Crystal; Space group; Case; Theory; Remark; γ_surf [J m⁻²]
rhombohedral Al₂La₂Se(10-11) surface; R-3m; slab thickness = 14.9 Å; DFT-r2SCAN; -; 1.18
monoclinic InPt₂Ba₂(100) surface; C2/c; slab thickness = 10.1 Å; DFT (LDA); doubtful: it includes the strain energy of another functional's geometry; 0.99
trigonal Cs₂SnCl₆ (cesium chlorostannate); P-3m1; (10-10) face, slab thickness = 12.5 Å; r²SCAN+SOC; -; 0.13
monoclinic Sc₂Se₃ (scandium sesquiselenide); P2₁/m; (010) face, slab thickness = 3.8 Å; DFT-PBEsol; -; 0.51
hexagonal KCrO₂ (potassium chromite); P6₃/mmc; (11-20) face, slab thickness = 4.6 Å; DFT-HSE06; not the ground state; 1.24
orthorhombic CdTe (cadmium(II) telluride); Pnma; (001) face, slab thickness = 11.5 Å; SevenNet-0+D3(BJ) (machine-learned potential); -; 0.35
tetragonal UPS(100) surface; P4/nmm; slab thickness = 14.8 Å; MACE-MPA-0 (machine-learned potential); -; 1.17
UPdSn; P63/mmc; (10-10) surface, 12.8 Å film; DFT-r2SCAN; -; 1.27
tetragonal CuMgP(001) surface; P4/nmm; slab thickness = 6.1 Å; LAK; doubtful: it includes the strain energy of another functional's geometry; 0.76
tetragonal GeSiC(100) surface; I-4m2; slab thickness = 10.0 Å; DFT-PBEsol; -; 1.18
hexagonal Al₃FeLa₃Si₂(10-10) surface; P-62m; slab thickness = 12.2 Å; HISS; doubtful: it includes the strain energy of another functional's geometry; 1.13
Ba2SiO4; P21/m; (010) surface, 14.2 Å film; DFT-PBEsol; -; 0.58
tetragonal MnAl (manganese aluminum); P4/mmm; (101) face, slab thickness = 10.7 Å; DFT-r2SCAN; doubtful: it includes the strain energy of another functional's geometry; 1.69
Mg3ZrPt2; Pmc21; (110) surface, 7.4 Å film; DFT-r2SCAN; -; 1.46
tetragonal ordered PdGe₀.₅Si₀.₅(110) surface; P4mm; slab thickness = 4.8 Å; PET-MAD-S 1.6 (machine-learned potential); -; 0.73
tetragonal WNb(001) surface; P4/nmm; slab thickness = 19.4 Å; DFT-r2SCAN; -; 3.04